* pair of neutral Se and Re atoms in vacuum, lowest electronic state found, head-on collision, by centre-of-mass energy: scalar-relativistic r²SCAN (remark: not checked against measurements; lacks spin-orbit coupling, which matters here) closest-approach distance at 1 eV 1.788 angstrom, closest-approach distance at 3 eV 1.725 angstrom, closest-approach distance at 10 eV 1.587 angstrom, closest-approach distance at 30 eV 1.401 angstrom, closest-approach distance at 100 eV 1.150 angstrom, closest-approach distance at 300 eV 0.912 angstrom
* pair of neutral P and Sb atoms in vacuum, lowest electronic state found, head-on collision, by centre-of-mass energy: scalar-relativistic PBE0 (remark: not checked against measurements) closest-approach distance at 1000 eV 0.565 angstrom
* pair of neutral Al and Ar atoms in vacuum, lowest electronic state found, head-on collision, by centre-of-mass energy: scalar-relativistic ωB97M-V (remark: not checked against measurements) closest-approach distance at 1 eV 2.234 angstrom, closest-approach distance at 3 eV 1.877 angstrom, closest-approach distance at 10 eV 1.529 angstrom, closest-approach distance at 30 eV 1.244 angstrom, closest-approach distance at 100 eV 0.920 angstrom, closest-approach distance at 300 eV 0.636 angstrom
* pair of neutral He and Mg atoms in vacuum, lowest electronic state found, head-on collision, by centre-of-mass energy: scalar-relativistic r²SCAN (remark: not checked against measurements) closest-approach distance at 1 eV 1.824 angstrom, closest-approach distance at 3 eV 1.359 angstrom, closest-approach distance at 10 eV 1.022 angstrom, closest-approach distance at 30 eV 0.768 angstrom, closest-approach distance at 100 eV 0.4962 angstrom, closest-approach distance at 300 eV 0.2864 angstrom